DFT results

InGaZnO4 (amorphous, low density, 5.53 g/cm³), O atom (neighbours Ga at 1.90 Å (which has 4 O), Ga at 1.95 Å (4 O), Zn at 2.09 Å (4 O), In at 2.31 Å (4 O); 2.86 Å from the defect) at an O vacancy (charge +2; the missing O was bonded to 1 In and 2 Ga; nearest metals In at 2.1 Å, Ga at 2.6 Å, Ga at 2.6 Å, In at 3.3 Å and Zn at 3.4 Å) by HSE06 ΔSCF on r²SCAN geometries (remark: not checked against measurements; a learned potential made the glass; without the cell's charged background, about 0.2 eV higher per unit of positive charge) -> core-level O 1s binding-energy shift (relative to its element's mean in the defect-free film) 1.51 eV
amorphous oxide with a metal composition of In:Ga:Zn = 4:2:3, O atom (neighbours In at 2.09 Å (which has 5 O), In at 2.12 Å (5 O), In at 2.20 Å (6 O); H at 2.30 Å; 2.3 Å from the defect) at interstitial H (charge -1; as H on metal; nearest metals Zn at 1.6 Å, In at 1.9 Å, In at 2.4 Å, In at 3.1 Å and In at 3.2 Å) by r²SCAN ΔSCF (remark: not checked against measurements; a learned potential made the glass; usually not the lowest form at this charge; includes a lasting rearrangement of the glass; without the cell's charged background, about 0.2 eV higher per unit of positive charge) -> core-level O 1s binding-energy shift (relative to its element's mean in the defect-free film) -0.84 eV
amorphous SiO2 with 4.1 Si-CH3 groups/nm², O atom (in C5H10O2; bonded to C, and to Si of the surface) of reacted tBuCOOH (turned into C6H13O2 (with CH3 from the slab, on Si)), θ = 0.69 nm⁻² by r²SCAN ΔSCF on r²SCAN+rVV10 geometries (remark: not checked against measurements; one small patch, and a learned potential made the glass; other products may be lower) -> core-level O 1s binding-energy shift (relative to O bonded to C in gaseous tBuCOOH) -1.05 eV, initial-state part of the O 1s shift (relative to O bonded to C in gaseous tBuCOOH) 0.10 eV, final-state (screening) part of the O 1s shift (relative to O bonded to C in gaseous tBuCOOH) -1.15 eV
HfZrO4 (#7), V_Hf-V_O pair, polar orthorhombic phase, Hf and Zr in alternate (001) planes, charge -2, on the O site with 2 Hf at 2.04 to 2.13 Å and 1 Zr at 2.17 Å, atom: O with 2 Zr at 2.04 to 2.15 Å and 1 Hf at 2.06 Å, 2.4 Å from the defect by HSE06 ΔSCF on r²SCAN geometries (remark: such values missed their lab check) -> core-level O 1s binding-energy shift (relative to the same site in the perfect crystal) -1.12 eV, core-level O 1s binding-energy shift (relative to the mean over O's sites in the perfect crystal) -0.88 eV
Al2O3 (amorphous, 7.2 surface OH per nm²), O atom (bonded to C, and to Al of the surface) of intact adsorbed HCOOH, θ = 0.90 nm⁻² by r²SCAN ΔSCF on r²SCAN+rVV10 geometries (remark: not checked against measurements; one small patch, and a learned potential made the glass; the surface is metastable, as it has a lower form; at best metastable, as a reacted form is lower) -> core-level O 1s binding-energy shift (relative to O bonded to C in gaseous HCOOH) 0.00 eV, initial-state part of the O 1s shift (relative to O bonded to C in gaseous HCOOH) 1.25 eV, final-state (screening) part of the O 1s shift (relative to O bonded to C in gaseous HCOOH) -1.25 eV